compound	symmetry	case	functional	result
ScHfPt	Pnma	-	r2SCAN meta-GGA	lattice parameter a 6.645 angstrom; unit-cell parameter b 4.604 angstrom; cell length c 8.023 angstrom
Sr2Ir2InSi	P4mm	Ba_Sr defect (9-fold site), substitution level 1/8	BEEF-vdW	substitution energy 0.18 eV